Simulation summary

| Compound | Symmetry | Case | Method | Atomic volume [Å³ per atom] |
|---|---|---|---|---|
| GeVCSn | Pmm2, orthorhombic | - | revPBE | 19.5 |
| TiSiC2 | P3m1, trigonal | ε_biax = -2.4% in the (0001) plane | DFT (LDA) | 11.0 |
| Ti3InN4 | Pm-3m | - | DFT-PBEsol | 10.2 |
| W2MoGe3Si3 | Cm, monoclinic | - | DFT-PBEsol | 14.1 |